Simulation summary

crystal, space group, method, remark, result
TiNb3C4 (titanium niobium carbide), Cmmm, r2SCAN, -, magnetic moment per atom 0.00 μB/atom
TiH2(101) on top of cubic TaN(100), -, r2SCAN+rVV10, -, work of separation W_sep 1.88 J/m²; shortest film–substrate distance 1.96 Å; contact potential difference (CPD) 1.17 eV
PtCoO2(0001) on top of Sc2S3(001), -, r2SCAN+rVV10, this method failed a lab check: work of separation, work of separation W_sep 2.61 J/m²
1L-MoTeSe/1L-W0.75Mo0.25S2, -, r2SCAN+rVV10 with HSE06 band edges, -, CBM of the top layer relative to the bottom layer -0.249 eV
"WC(11-20) on top of As2O5(110), coincidence cell 4", -, r2SCAN+rVV10, -, shortest film–substrate distance 1.87 Å; interface dipole -1.07 eV
interface of In0.0625Al0.9375As0.3125P0.6875 with GaP grown on Al0.5625Ga0.4375P(110), -, HSE06+SOC, -, CBM of the second layer relative to the first layer 0.593 eV; VBM of the first layer relative to the second layer -0.216 eV; computed band gap E_g of the first layer 1.83 eV; computed band gap E_g of the second layer 2.21 eV
tetragonal YSi2(001) on top of ZnSnP2(100), -, r2SCAN+rVV10, -, shortest film–substrate distance 2.31 Å; interface dipole -0.175 eV
NdOBr(001) grown on Ta3N5(001), -, r2SCAN+rVV10 with HSE06 band edges, 4f levels left out, VBM of the film relative to the substrate -2.86 eV; CBM of the film relative to the substrate 0.400 eV
GdVO4(100) on top of hexagonal CdSe(10-10), -, r2SCAN+rVV10, -, work of separation W_sep 0.343 J/m²; shortest film–substrate distance 2.40 Å; interface dipole -0.532 eV
GaP(111)B on top of PbI2(0001) [4H polytype], -, r2SCAN+rVV10, -, work of separation W_sep 0.225 J/m²; shortest film–substrate distance 2.89 Å; interface dipole 0.817 eV
Yb/InGaP2(001) metal-semiconductor junction, -, r2SCAN, -, γ_int -2.58 J/m²
"TiS2(0001) grown on WSe2(0001), coincidence cell 2", -, r2SCAN+rVV10 with HSE06 band edges, -, VBM of the film relative to the substrate -0.0752 eV; CBM of the film relative to the substrate -0.876 eV
"hexagonal NbN(10-10) deposited on CuPN2(101), coincidence cell 2", -, r2SCAN+rVV10 with HSE06 band edges, this method failed a lab check: a barrier's change between two metals on one substrate, electron Schottky barrier 2.12 eV; hole Schottky barrier 1.17 eV
"ZnO(0001)B grown on WS2(0001), coincidence cell 2", -, r2SCAN+rVV10 with HSE06 band edges, -, VBM of the film relative to the substrate -0.204 eV; CBM of the film relative to the substrate 0.814 eV
InSbS3(001) grown on AlP(100), -, r2SCAN+rVV10 with HSE06 band edges, -, VBM of the film relative to the substrate -0.0516 eV; CBM of the film relative to the substrate -0.165 eV
P-3m1 MgBe2N2(0001) on Fd-3m Si(111), -, r2SCAN+rVV10 with HSE06 band edges, -, VBM of the film relative to the substrate -1.24 eV; CBM of the film relative to the substrate 3.07 eV